Computed values

Fm-3m Rh2P(110) on Pnma CaZrO3(100) | r²SCAN+rVV10 with HSE06 band edges (remark: this method failed a lab check: a barrier's change between two metals on one substrate) | electron barrier 2.36 eV | hole barrier 3.27 eV
hexagonal gallium phosphite (Ga2(HPO3)3) [P63/m, #176] | r²SCAN | bulk modulus 35 GPa
tetragonal V3B2(100)/zinc-blende AlSb(110) | r²SCAN+rVV10 | shortest distance across 2.19 Å | interface dipole -0.604 eV
fcc Pd(111)/fergusonite GdNbO4(010) | r²SCAN+rVV10 with HSE06 band edges (remark: this method failed a lab check: a barrier's change between two metals on one substrate; 4f levels left out) | electron barrier 1.46 eV | hole barrier 3.72 eV
hexagonal Cr2AlC(0001)/orthorhombic Ca2Si(011) | r²SCAN+rVV10 with HSE06 band edges (remark: this method failed a lab check: a barrier's change between two metals on one substrate) | electron barrier 0.609 eV | hole barrier 0.0672 eV
orthorhombic PtSi(101)/cubic ZrIr3(110) | r²SCAN+rVV10 | work of separation 4.57 J/m² | shortest distance across 2.27 Å | contact potential 0.323 eV
monolayer SnS2 on NbS2 | r²SCAN+rVV10 | unrelaxed work of separation 0.243 J/m² | spacing 3.31 Å | work function of the contact 6.29 eV | change of vacuum level on adding the sheet -0.139 eV
NaCl-type ThGe(100)/orthorhombic LiC(112) | r²SCAN+rVV10 (remark: this method failed a lab check: work of separation) | work of separation 0.775 J/m²
Si0.71875Ge0.28125/Si0.28125Ge0.71875 interface on Si(001) | HSE06 + spin-orbit coupling | electron barrier from the first layer into the second 0.173 eV | hole barrier from the first layer into the second -0.458 eV | computed first layer's gap 0.915 eV | computed second layer's gap 0.630 eV
I4/mcm W5Si3(110) on I222 Ag2BaSnS4(001) | r²SCAN+rVV10 | shortest distance across 2.32 Å | interface dipole -0.144 eV
hexagonal Zr5CuBi3 [P63/mcm, #193] | r²SCAN | work of adhesion to MgO(001) by r2SCAN 0.47 J/m² | energy of the interface with MgO(001) by r2SCAN 1.66 J/m² | wetting ratio with MgO(001) by r2SCAN 0.23
fcc Rh(111)/cubic Cs2SnCl6(111) | r²SCAN+rVV10 with HSE06 band edges (remark: this method failed a lab check: a barrier's change between two metals on one substrate) | electron barrier 0.692 eV | hole barrier 3.23 eV